r2SCAN gives Sn4V4Zr3Hf (Amm2) an average nearest-neighbor distance around Zr (CN = 5) of 2.889 Å.
r2SCAN gives ZrHfSb (C2/c) an average nearest-neighbor distance around Zr (CN = 5) of 2.950 Å and an average nearest-neighbor distance around Hf (CN = 5) of 2.947 Å.